DFT results

1. single missing O atom in a stack of amorphous SiO₂ between two TaN(001) electrodes with 4.0 further O atoms per nm², distance to the outermost electrode plane 7.6 Å, interface 1, in am-SiO₂, coordination 2 Si, sheet density 8.0×10¹³ cm⁻²: HSE06 hybrid DFT (remark: one site in one model; in the electrode's N vacancy, the O ends in a void beside the site; not checked against measurements) energy change on transferring O from this site to an interstitial site within the gate metal (negative if favorable) 5.21 eV, oxygen scavenging energy of this site, with the O filling an existing N vacancy of the electrode (negative = favorable) 4.89 eV